Computed values

formula & case & functional & remark & Bader charge on N in the ground state [e] & q$_{Bader}$(N) with the core hole (hole charge included) [e] \\
\hline
amorphous Si3N4 with 4.3 NH2 and 4.3 NH per nm² & surface N atom (bonded to 3 Si, and to C of the adsorbate; 1.4 Å below the adsorbate-free surface's top heavy atom) beside intact adsorbed MeCHO, coverage 0.86 per nm² & r²SCAN on r²SCAN+rVV10 geometries & one small patch, and a learned potential made the glass; the surface is metastable, as it has a lower form; at best metastable, as a reacted form is lower & -1.93 & -1.55 \\